Simulation summary

crystal	symmetry	functional	result
BaCuGa₂Pd	P4/nmm	r2SCAN	bare intraband plasma frequency ħω_p 4.61 eV; minimum unscreened plasma energy over polarizations 3.21 eV; lowest-energy plasmon 10.97 eV; LSPR quality factor −ε′/ε″ (λ = 633 nm) 1.0; α_s (opaque sample) 33 %; visible light transmittance of a 10 nm film 37 %
LaPdSi₂	Cmcm	r2SCAN	bare intraband plasma frequency ħω_p 4.47 eV; minimum unscreened plasma energy over polarizations 3.42 eV; lowest-energy plasmon 15.11 eV; LSPR quality factor −ε′/ε″ (λ = 633 nm) 0.06; α_s (opaque sample) 44 %; visible light transmittance of a 10 nm film 30 %
Au₃Si₂Y	C2/m	r2SCAN	bare intraband plasma frequency ħω_p 3.80 eV; minimum unscreened plasma energy over polarizations 3.00 eV; lowest-energy plasmon 14.13 eV; LSPR quality factor −ε′/ε″ (λ = 633 nm) 0.09; α_s (opaque sample) 42 %; visible light transmittance of a 10 nm film 26 %
Au₃Sn₂	Fdd2	r2SCAN	bare intraband plasma frequency ħω_p 5.33 eV; minimum unscreened plasma energy over polarizations 4.82 eV; lowest-energy plasmon 11.47 eV; LSPR quality factor −ε′/ε″ (λ = 633 nm) 0.88; α_s (opaque sample) 22 %; visible light transmittance of a 10 nm film 17 %
BiIn₄Te₂	I4₁/amd	r2SCAN+rVV10	bare intraband plasma frequency ħω_p 3.48 eV; lowest-energy plasmon 13.11 eV; α_s (opaque sample) 41 %; visible light transmittance of a 10 nm film 21 %; hyperbolic window width 0.00 eV; interband ε_2 averaged over 800–2500 nm 32
MgPtTi	P-3m1	r2SCAN	bare intraband plasma frequency ħω_p 3.03 eV; minimum unscreened plasma energy over polarizations 2.36 eV; lowest-energy plasmon 13.68 eV; LSPR quality factor −ε′/ε″ (λ = 633 nm) 0.14; α_s (opaque sample) 42 %; visible light transmittance of a 10 nm film 24 %
Au₄Cu₅Ni	P4/mmm	r2SCAN	bare intraband plasma frequency ħω_p 6.86 eV; minimum unscreened plasma energy over polarizations 6.67 eV; LSPR quality factor −ε′/ε″ (λ = 633 nm) 0.98; α_s (opaque sample) 26 %; visible light transmittance of a 10 nm film 35 %; hyperbolic window width 0.00 eV
Mg2PtGe	P21/m	r2SCAN	bare intraband plasma frequency ħω_p 5.44 eV; minimum unscreened plasma energy over polarizations 4.40 eV; lowest-energy plasmon 16.00 eV; LSPR quality factor −ε′/ε″ (λ = 633 nm) 0.24; α_s (opaque sample) 40 %; visible light transmittance of a 10 nm film 39 %